{"formula": "Sn2PtTe6", "sg": "#164", "case": "-2.4% biaxial strain in the (10-10) plane", "xc": "r2SCAN+rVV10", "volume [Å³/atom]": 28.9}
{"formula": "LaAuAl", "sg": "C2/m", "xc": "AM05", "remark": "doubtful: it includes the strain energy of another functional's geometry", "energy of formation [eV/atom]": -0.59}
{"formula": "BaScO6I", "sg": "#149", "xc": "HSE", "remark": "doubtful", "hole mass (harmonic mean over directions) [m_e]": 1.614}
{"formula": "LiTaRuSi", "sg": "#216", "xc": "GGA-PBEsol", "lowest optical phonon at the zone centre (negative if imaginary) [cm⁻¹]": 213.1, "mean electronic relative permittivity": 21.22, "long-wavelength refractive index (mean over directions)": 4.606, "birefringence (extraordinary less ordinary index)": 0.000}
{"formula": "Mn2Au4Pd3", "sg": "#12", "xc": "PET-OMat-S (machine-learned potential)", "remark": "not the ground state", "bulk modulus [GPa]": 129}
{"formula": "C28H22O2S4", "sg": "#14", "case": "at 0.5 GPa", "xc": "r2SCAN+D3(BJ)", "remark": "doubtful: two programs disagree under rVV10", "mean electron mass [m_e]": 2.61}
{"formula": "La6PAs5", "sg": "#12", "xc": "BLYP", "remark": "doubtful: it includes the strain energy of another functional's geometry", "energy of formation [eV/atom]": -1.62}
{"formula": "Sb", "sg": "Im-3m", "case": "at 2 GPa", "xc": "HSEsol", "density of states within about 0.2 eV of the Fermi level [states/eV per atom]": 0.504, "mean Fermi velocity [10⁵ m/s]": 17.26}
{"formula": "BaYCu2Sn2", "sg": "#164", "xc": "AM05", "density of states within about 0.2 eV of the Fermi level [states/eV per atom]": 0.452}
{"formula": "RaHg2P2", "sg": "#164", "xc": "PET-MAD-S 1.6 (machine-learned potential)", "volume [Å³/atom]": 27.4}
{"formula": "Mg4IrPtAl2", "sg": "P-6m2", "case": "at 6 GPa", "xc": "HSE", "theoretical band gap [eV]": 0.00}
{"formula": "Au3Cd4", "sg": "#139", "xc": "PET-OMat-S (machine-learned potential)", "shear modulus (Hill average) [GPa]": 10.39, "Young's modulus (Hill average) [GPa]": 29.71, "elastic constant C11 [GPa]": 67.58, "elastic constant C12 [GPa]": 63.67, "elastic constant C13 [GPa]": 69.52, "elastic constant C33 [GPa]": 134.0}
{"formula": "Ag3Cu5", "sg": "#8", "case": "on the lattice of Ag3Al5", "xc": "HSE", "theoretical band gap [eV]": 0.00}
{"formula": "CsRbNiC2", "sg": "#187", "xc": "MACE-MPA-0 (machine-learned potential)", "remark": "without LO-TO splitting", "top optical phonon [cm-1]": 1751}
{"formula": "Ga2SiGeO6", "sg": "#157", "xc": "GGA-PBEsol", "hole mass (harmonic mean over directions) [m_e]": 0.981}
{"formula": "CaGeTe2", "sg": "#123", "xc": "TASK", "remark": "doubtful", "theoretical band gap [eV]": 0.74}